Computed values

Crystal & System & Functional & Remark & Core-level Zr 3d5/2 binding energy (from the vacuum level of the adsorbate-free surface, calibrated to one measured line) [eV] \\
\hline
clean GaN(10$\bar{1}$0) & Zr atom (bonded to 4 Cl, and to 2 N of the surface) of intact adsorbed ZrCl4, coverage 1.01 × 10¹⁴ cm⁻² & HSE06 ΔSCF on r2SCAN+rVV10 geometries & its lab check passed, but had no case like this; its calibration, in a metal, may not carry over; less sure, as electrons probably drifted into a level that the hole pulls down; less sure for a transition metal in a compound & 187.20 \\
OH-terminated m-ZrO$_{2}$($\bar{1}$11) (4.5 bridging OH nm⁻²) & surface Zr atom (bonded to 6 O, and to N of the adsorbate; 1.3 Å below the adsorbate-free surface's top heavy atom) beside the adsorbed product of the step O-H* + O-Zr(NMe2)3* → (O)2Zr(NMe2)2* + HNMe2 (earlier: Zr(NMe2)4 binds at O-H and loses NMe2 as HNMe2), coverage 0.75 × 10¹⁴ cm⁻² & PBEsol ΔSCF on r2SCAN+rVV10 geometries & its lab check passed, but had no case like this; its calibration, in a metal, may not carry over; the product may have lower forms; less sure for a transition metal in a compound & 185.67 \\
amorphous Al$_{2}$O$_{3}$ with 7.2 OH groups/nm² & Zr atom (bonded to 4 N, and to O of the surface) of intact adsorbed Zr(NMe2)4, coverage 0.45 × 10¹⁴ cm⁻² & r2SCAN ΔSCF on r2SCAN+rVV10 geometries & its lab check passed, but had no case like this; one small patch, and a learned potential made the glass; the surface is metastable, as it has a lower form; its calibration, in a metal, may not carry over; at best metastable, as a reacted form is lower; less sure for a transition metal in a compound & 185.85 \\
(10$\bar{1}$0)-oriented AlN whose outermost Al atoms each carry one OH and whose outermost N atoms each carry one H & Zr atom (bonded to 4 Cl, and to 2 O of the surface) of intact adsorbed ZrCl4, coverage 1.08 × 10¹⁴ cm⁻² & r2SCAN ΔSCF on r2SCAN+rVV10 geometries & its lab check passed, but had no case like this; the surface is metastable, as it has a lower form; its calibration, in a metal, may not carry over; less sure for a transition metal in a compound & 187.18 \\
β-phase Si$_{3}$N$_{4}$(0001) with F and NH densities of 6.0 and 6.0 per nm² & Zr atom (bonded to 4 Cl, and to F of the surface) of intact adsorbed ZrCl4, coverage 0.67 × 10¹⁴ cm⁻² & r2SCAN ΔSCF on r2SCAN+rVV10 geometries & its lab check passed, but had no case like this; its calibration, in a metal, may not carry over; less sure, as electrons probably drifted into a level that the hole pulls down; less sure for a transition metal in a compound & 188.24 \\